First-principles data

Compound	Space group	Functional	Result
trigonal Be4AlSi2C4N	P3m1	r2SCAN	E_form -0.45 eV atom⁻¹
tetragonal LiTlZn2S4	I-42m	r2SCAN+rVV10	cell volume per atom 21.1 Å^3/atom
rhombohedral ZnWN2	R3m	r2SCAN	density 10.97 g/cm^3; decomposition energy (negative if stable) 18 meV atom⁻¹; E_coh 5.18 eV atom⁻¹
tetragonal CaSc3SiAs	P4/nmm	r2SCAN	density 3.48 g/cm^3; decomposition energy (negative if stable) 49 meV atom⁻¹; E_coh 4.50 eV atom⁻¹; DOS(E_F) 0.54 per eV per atom
Ba3Bi2Al2O3	R32	r2SCAN	calculated E_g 1.71 eV
(210) orthorhombic LaNiIn surface	Pnma	RPBE	RPBE molecular adsorption energy of N2 -0.35 eV
orthorhombic BaLa6Al2ThN6	Amm2	r2SCAN	E_form -1.23 eV atom⁻¹
(001) tetragonal Ni2Au3Zn2Ga surface	P4/nmm	r2SCAN	hydrogen adsorption energy calculated with the r²SCAN functional 0.26 eV; oxygen adsorption energy calculated with the r²SCAN functional 1.85 eV; difference in adsorption energies (H minus O) at the r²SCAN level -1.59 eV